Task: estimate the ωB97M-V without VV10//ωB97X-D3(BJ) result for gaseous SrH2 (name: strontium dihydride) (remark: not checked against measurements).
Answer: mean static electronic polarizability volume α′ 8.06 Å3